Calculated properties

orthorhombic Sr$_2$ScTaO$_6$ (space group Pmm2, #25) was studied in DFT-PBE, where its density equals 6.035 g/cm³, its mean distance to the nearest neighbour equals 2.134 Å, its lattice constant a equals 4.069 Å, its lattice constant b equals 8.229 Å, its lattice constant c equals 4.085 Å and its mean distance from the Sr site to its 12 nearest neighbours equals 2.903 Å. Within DFT-PBE, trigonal CsNaI$_2$ (space group P$\bar{3}$m1, #164) is found to have a density of 3.684 g/cm³, a mean distance to the nearest neighbour of 3.486 Å, a lattice constant a of 4.925 Å, a lattice constant c of 8.790 Å and a mean distance from the Na site to its 6 nearest neighbours of 3.364 Å.